[LAK with a full core hole on r²SCAN geometries] a-InGaZnO₄, O atom (neighbours Ga at 1.85 Å (which has 4 O), Zn at 2.11 Å (4 O), Zn at 2.14 Å (4 O), In at 2.17 Å (6 O)), undefected host, quenched structure no. 2, broadening width 1 eV, energies corrected to reproduce the experimental peak in ZnO (remark: such values missed their lab check; a learned potential made the glass): O K-edge XANES onset energy at σ = 0.25 Mb = 532.59 eV, E_centroid (O K-edge XAS, 528–548 eV) = 538.10 eV, energy of the 1st of 2 peaks in the oxygen K-edge X-ray absorption spectrum = 534.3 eV, O K-edge absorption peak energy (2nd of 2 peaks) = 538.0 eV
[r²SCAN with half a core hole] amorphous In-Ga-Zn-O (In:Ga:Zn = 2:1:1), O atom (neighbours Ga at 1.86 Å (which has 4 O), Ga at 1.97 Å (5 O), In at 2.11 Å (6 O); 2.4 Å from the defect) at an O vacancy (charge 0; the missing O was bonded to 2 Ga and 1 Zn; nearest metals Zn at 1.5 Å, Ga at 1.6 Å, Ga at 2.3 Å, Ga at 2.5 Å and Ga at 3.4 Å), 1 eV broadening applied, energy calibrant: measured ZnO peak (remark: such values missed their lab check; a learned potential made the glass): O K-edge XANES onset energy at σ = 0.25 Mb = 531.52 eV, E_centroid (O K-edge XAS, 528–548 eV) = 539.17 eV, energy of the 1st of 3 peaks in the oxygen K-edge X-ray absorption spectrum = 534.6 eV, O K-edge absorption peak energy (2nd of 3 peaks) = 541.7 eV, O K-edge absorption peak energy (3rd of 3 peaks) = 545.3 eV
[LAK with a full core hole on r²SCAN geometries] non-crystalline In-Zn oxide of metal composition In:Zn = 1:3, O atom (of a hydroxyl; neighbours Zn at 1.97 Å (which has 4 O), Zn at 2.07 Å (4 O), Zn at 2.15 Å (4 O); H at 1.006 Å; 1.01 Å from the defect) at interstitial H (charge +1; as a hydroxyl; nearest metals Zn at 2.4 Å, Zn at 2.5 Å, Zn at 2.6 Å, In at 2.7 Å and Zn at 2.8 Å), 1 eV broadening applied, energy calibrant: measured ZnO peak (remark: such values missed their lab check; a learned potential made the glass; includes a lasting rearrangement of the glass): O K-edge XANES onset energy at σ = 0.25 Mb = 533.53 eV, E_centroid (O K-edge XAS, 528–548 eV) = 539.38 eV, energy of the sole O K-edge XANES peak = 539.4 eV
[r²SCAN with half a core hole] non-crystalline In-Ga oxide of metal composition In:Ga = 1:1, O atom (neighbours Ga at 1.86 Å (which has 5 O), In at 2.05 Å (5 O), In at 2.24 Å (6 O)), undefected host, quenched structure no. 3, broadening width 1 eV, energies corrected to reproduce the experimental peak in ZnO (remark: such values missed their lab check; a learned potential made the glass): O K-edge XANES onset energy at σ = 0.25 Mb = 531.19 eV, E_centroid (O K-edge XAS, 528–548 eV) = 539.07 eV, energy of the 1st of 4 peaks in the oxygen K-edge X-ray absorption spectrum = 532.5 eV, O K-edge absorption peak energy (2nd of 4 peaks) = 534.4 eV, O K-edge absorption peak energy (3rd of 4 peaks) = 539.9 eV, energy position of peak 4 of 4 in the O K-edge X-ray absorption near-edge structure = 546.2 eV
[LAK with a full core hole on r²SCAN geometries] amorphous In-Ga-Zn-O (In:Ga:Zn = 4:2:3), O atom (neighbours Zn at 1.98 Å (which has 4 O), Zn at 2.00 Å (4 O), In at 2.13 Å (6 O), Zn at 2.16 Å (5 O)), undefected host, quenched structure no. 4, broadening width 1 eV, energies corrected to reproduce the experimental peak in ZnO (remark: such values missed their lab check; a learned potential made the glass): O K-edge XANES onset energy at σ = 0.25 Mb = 531.15 eV, E_centroid (O K-edge XAS, 528–548 eV) = 538.52 eV, energy of the 1st of 3 peaks in the oxygen K-edge X-ray absorption spectrum = 534.2 eV, O K-edge absorption peak energy (2nd of 3 peaks) = 538.8 eV, O K-edge absorption peak energy (3rd of 3 peaks) = 542.0 eV
[LAK with a full core hole on r²SCAN geometries] amorphous In-Ga-Zn-O (In:Ga:Zn = 3:1:1), O atom (neighbours In at 2.08 Å (which has 5 O), In at 2.11 Å (6 O), In at 2.16 Å (5 O)), undefected host, quenched structure no. 3, broadening width 1 eV, energies corrected to reproduce the experimental peak in ZnO (remark: such values missed their lab check; a learned potential made the glass): O K-edge XANES onset energy at σ = 0.25 Mb = 531.28 eV, E_centroid (O K-edge XAS, 528–548 eV) = 538.00 eV, energy of the 1st of 3 peaks in the oxygen K-edge X-ray absorption spectrum = 532.8 eV, O K-edge absorption peak energy (2nd of 3 peaks) = 536.5 eV, O K-edge absorption peak energy (3rd of 3 peaks) = 543.8 eV
[r²SCAN with half a core hole] amorphous In-Ga-Zn-O (In:Ga:Zn = 1:2:1), O atom (neighbours Ga at 1.86 Å (which has 4 O), Ga at 1.91 Å (4 O), In at 2.14 Å (5 O)), undefected host, quenched structure no. 4, broadening width 1 eV, energies corrected to reproduce the experimental peak in ZnO (remark: such values missed their lab check; a learned potential made the glass): O K-edge XANES onset energy at σ = 0.25 Mb = 532.37 eV, E_centroid (O K-edge XAS, 528–548 eV) = 538.92 eV, energy of the 1st of 3 peaks in the oxygen K-edge X-ray absorption spectrum = 537.2 eV, O K-edge absorption peak energy (2nd of 3 peaks) = 539.3 eV, O K-edge absorption peak energy (3rd of 3 peaks) = 545.5 eV
[LAK with a full core hole on r²SCAN geometries] amorphous In-Ga-Zn-O (In:Ga:Zn = 1:3:6), O atom (of a hydroxyl; neighbours Zn at 1.97 Å (which has 4 O), In at 2.14 Å (5 O); H at 0.970 Å; 0.97 Å from the defect) at interstitial H (charge +1; as a hydroxyl; nearest metals Zn at 2.5 Å, Zn at 2.5 Å, In at 2.7 Å, Ga at 2.9 Å and Zn at 3.0 Å), 1 eV broadening applied, energy calibrant: measured ZnO peak (remark: such values missed their lab check; a learned potential made the glass; the structure isn't a minimum in HSE06): O K-edge XANES onset energy at σ = 0.25 Mb = 533.15 eV, E_centroid (O K-edge XAS, 528–548 eV) = 538.98 eV, energy of the 1st of 2 peaks in the oxygen K-edge X-ray absorption spectrum = 535.5 eV, O K-edge absorption peak energy (2nd of 2 peaks) = 538.2 eV
[LAK with a full core hole on r²SCAN geometries] amorphous In-Ga-Zn oxide (In:Ga:Zn = 1:1:4), O atom (neighbours Zn at 1.92 Å (which has 4 O), Zn at 2.00 Å (4 O), Zn at 2.01 Å (4 O), Zn at 2.05 Å (4 O); 2.42 Å from the defect) at an O vacancy (charge +2; the missing O was bonded to 1 Ga and 3 Zn; nearest metals Zn at 2.2 Å, Zn at 2.4 Å, Ga at 2.4 Å, Zn at 2.6 Å and Ga at 3.1 Å), 1 eV broadening, energy scale calibrated to ZnO's measured peak (remark: such values missed their lab check; a learned potential made the glass): O K-edge XANES onset energy at σ = 0.25 Mb = 532.09 eV, E_centroid (O K-edge XAS, 528–548 eV) = 538.43 eV, energy of the 1st of 3 peaks in the oxygen K-edge X-ray absorption spectrum = 533.9 eV, O K-edge absorption peak energy (2nd of 3 peaks) = 538.7 eV, O K-edge absorption peak energy (3rd of 3 peaks) = 545.6 eV
[LAK with a full core hole on r²SCAN geometries] amorphous In-Ga-Zn-O (In:Ga:Zn = 2:1:2), O atom (neighbours In at 2.08 Å (which has 5 O), Ga at 2.11 Å (5 O), In at 2.18 Å (5 O), In at 2.25 Å (6 O)), undefected host, quenched structure no. 3, broadening width 1 eV, energies corrected to reproduce the experimental peak in ZnO (remark: such values missed their lab check; a learned potential made the glass): O K-edge XANES onset energy at σ = 0.25 Mb = 531.39 eV, E_centroid (O K-edge XAS, 528–548 eV) = 538.17 eV, energy of the 1st of 2 peaks in the oxygen K-edge X-ray absorption spectrum = 532.7 eV, O K-edge absorption peak energy (2nd of 2 peaks) = 540.0 eV
[r²SCAN with half a core hole] amorphous In-Ga-Zn-O (In:Ga:Zn = 1:1:2), O atom (of a hydroxyl; neighbours Ga at 1.95 Å (which has 4 O), Zn at 2.01 Å (4 O), In at 2.35 Å (5 O); H at 0.981 Å; 0.98 Å from the defect) at interstitial H (charge +1; as a hydroxyl; nearest metals Ga at 2.5 Å, Zn at 2.6 Å, Zn at 2.6 Å, Ga at 2.7 Å and In at 2.7 Å), 1 eV broadening applied, energy calibrant: measured ZnO peak (remark: such values missed their lab check; a learned potential made the glass): O K-edge XANES onset energy at σ = 0.25 Mb = 534.50 eV, E_centroid (O K-edge XAS, 528–548 eV) = 540.32 eV, energy of the 1st of 2 peaks in the oxygen K-edge X-ray absorption spectrum = 536.5 eV, O K-edge absorption peak energy (2nd of 2 peaks) = 540.3 eV
[r²SCAN with a full core hole] amorphous In-Ga-Zn oxide (In:Ga:Zn = 10:1:1), mean spectrum of 8 random O atoms, defect-free, quenched sample 4, 1 eV broadening, energy scale calibrated to ZnO's measured peak (remark: such values missed their lab check; a learned potential made the glass): O K-edge XANES onset energy at σ = 0.25 Mb = 531.23 eV, E_centroid (O K-edge XAS, 528–548 eV) = 538.36 eV, energy of the 1st of 3 peaks in the oxygen K-edge X-ray absorption spectrum = 532.9 eV, O K-edge absorption peak energy (2nd of 3 peaks) = 535.4 eV, O K-edge absorption peak energy (3rd of 3 peaks) = 538.0 eV
[r²SCAN with a full core hole] amorphous In-Ga oxide (In:Ga = 3:1), O atom (neighbours In at 2.04 Å (which has 6 O), In at 2.07 Å (6 O), In at 2.12 Å (6 O)), defect-free, quenched sample 3, 1 eV broadening, energy scale calibrated to ZnO's measured peak (remark: such values missed their lab check; a learned potential made the glass): O K-edge XANES onset energy at σ = 0.25 Mb = 531.29 eV, E_centroid (O K-edge XAS, 528–548 eV) = 538.46 eV, energy of the 1st of 4 peaks in the oxygen K-edge X-ray absorption spectrum = 533.6 eV, O K-edge absorption peak energy (2nd of 4 peaks) = 535.3 eV, O K-edge absorption peak energy (3rd of 4 peaks) = 538.1 eV, energy position of peak 4 of 4 in the O K-edge X-ray absorption near-edge structure = 539.8 eV
[r²SCAN with half a core hole] amorphous In-Ga-Zn-O (In:Ga:Zn = 2:2:1), O atom (of a hydroxyl; neighbours Zn at 2.00 Å (which has 4 O), In at 2.18 Å (6 O); H at 0.976 Å; 0.98 Å from the defect) at interstitial H (charge +1; as a hydroxyl; nearest metals Zn at 2.4 Å, Zn at 2.4 Å, In at 2.7 Å, In at 3.4 Å and Ga at 3.5 Å), 1 eV broadening applied, energy calibrant: measured ZnO peak (remark: such values missed their lab check; a learned potential made the glass): O K-edge XANES onset energy at σ = 0.25 Mb = 533.34 eV, E_centroid (O K-edge XAS, 528–548 eV) = 539.66 eV, energy of the 1st of 2 peaks in the oxygen K-edge X-ray absorption spectrum = 538.9 eV, O K-edge absorption peak energy (2nd of 2 peaks) = 545.4 eV
[LAK with a full core hole on r²SCAN geometries] amorphous Ga2O3, mean spectrum of 8 random O atoms, defect-free, quenched sample 3, 1 eV broadening, energy scale calibrated to ZnO's measured peak (remark: such values missed their lab check; a learned potential made the glass): O K-edge XANES onset energy at σ = 0.25 Mb = 532.74 eV, E_centroid (O K-edge XAS, 528–548 eV) = 538.96 eV, energy of the 1st of 2 peaks in the oxygen K-edge X-ray absorption spectrum = 534.7 eV, O K-edge absorption peak energy (2nd of 2 peaks) = 537.6 eV
[r²SCAN with a full core hole] amorphous In-Ga-Zn-O (In:Ga:Zn = 5:1:6), O atom (neighbours Ga at 1.86 Å (which has 4 O), Zn at 1.96 Å (4 O), In at 2.15 Å (5 O), Zn at 2.29 Å (4 O); 2.83 Å from the defect) at an O vacancy (charge +2; the missing O was bonded to 1 In, 1 Ga and 2 Zn; nearest metals In at 2.2 Å, Zn at 2.6 Å, Zn at 2.8 Å, Ga at 2.9 Å and Zn at 3.0 Å), 1 eV broadening applied, energy calibrant: measured ZnO peak (remark: such values missed their lab check; a learned potential made the glass; the structure isn't a minimum in HSE06): O K-edge XANES onset energy at σ = 0.25 Mb = 531.67 eV, E_centroid (O K-edge XAS, 528–548 eV) = 538.45 eV, energy of the 1st of 3 peaks in the oxygen K-edge X-ray absorption spectrum = 535.5 eV, O K-edge absorption peak energy (2nd of 3 peaks) = 537.4 eV, O K-edge absorption peak energy (3rd of 3 peaks) = 543.4 eV
[LAK with a full core hole on r²SCAN geometries] a-In₂O₃, O atom (neighbours In at 2.08 Å (which has 5 O), In at 2.14 Å (6 O), In at 2.18 Å (6 O), In at 2.41 Å (6 O)), undefected host, quenched structure no. 1, broadening width 1 eV, energies corrected to reproduce the experimental peak in ZnO (remark: such values missed their lab check; a learned potential made the glass): O K-edge XANES onset energy at σ = 0.25 Mb = 531.89 eV, E_centroid (O K-edge XAS, 528–548 eV) = 537.61 eV, energy of the 1st of 2 peaks in the oxygen K-edge X-ray absorption spectrum = 534.0 eV, O K-edge absorption peak energy (2nd of 2 peaks) = 538.7 eV
[r²SCAN with half a core hole] non-crystalline In-Zn oxide of metal composition In:Zn = 1:1, O atom (neighbours Zn at 1.87 Å (which has 4 O), Zn at 2.00 Å (4 O), In at 2.23 Å (5 O), In at 2.40 Å (6 O)), undefected host, quenched structure no. 1, broadening width 1 eV, energies corrected to reproduce the experimental peak in ZnO (remark: such values missed their lab check; a learned potential made the glass): O K-edge XANES onset energy at σ = 0.25 Mb = 531.64 eV, E_centroid (O K-edge XAS, 528–548 eV) = 538.67 eV, energy of the 1st of 3 peaks in the oxygen K-edge X-ray absorption spectrum = 534.5 eV, O K-edge absorption peak energy (2nd of 3 peaks) = 536.9 eV, O K-edge absorption peak energy (3rd of 3 peaks) = 543.5 eV
[LAK with a full core hole on r²SCAN geometries] amorphous In-Ga-Zn-O (In:Ga:Zn = 5:1:3), O atom (neighbours Ga at 1.89 Å (which has 4 O), Zn at 2.02 Å (4 O), In at 2.24 Å (6 O), In at 2.42 Å (5 O); 2.7 Å from the defect) at an O vacancy (charge 0; the missing O was bonded to 4 In; nearest metals In at 1.7 Å, In at 1.9 Å, In at 2.1 Å, In at 2.6 Å and Zn at 3.2 Å), 1 eV broadening applied, energy calibrant: measured ZnO peak (remark: such values missed their lab check; a learned potential made the glass; it may ionize in a larger cell): O K-edge XANES onset energy at σ = 0.25 Mb = 531.97 eV, E_centroid (O K-edge XAS, 528–548 eV) = 538.27 eV, energy of the 1st of 2 peaks in the oxygen K-edge X-ray absorption spectrum = 533.7 eV, O K-edge absorption peak energy (2nd of 2 peaks) = 536.7 eV
[r²SCAN with half a core hole] amorphous In-Ga-Zn-O (In:Ga:Zn = 4:1:1), O atom (neighbours Ga at 1.94 Å (which has 5 O), Zn at 2.05 Å (4 O), In at 2.21 Å (5 O), In at 2.23 Å (6 O); 2.57 Å from the defect) at an O vacancy (charge +2; the missing O was bonded to 3 In and 1 Zn; nearest metals Zn at 2.1 Å, In at 2.4 Å, In at 2.7 Å, In at 2.8 Å and Ga at 3.2 Å), 1 eV broadening applied, energy calibrant: measured ZnO peak (remark: such values missed their lab check; a learned potential made the glass; includes a lasting rearrangement of the glass): O K-edge XANES onset energy at σ = 0.25 Mb = 531.61 eV, E_centroid (O K-edge XAS, 528–548 eV) = 538.50 eV, energy of the 1st of 2 peaks in the oxygen K-edge X-ray absorption spectrum = 534.8 eV, O K-edge absorption peak energy (2nd of 2 peaks) = 539.2 eV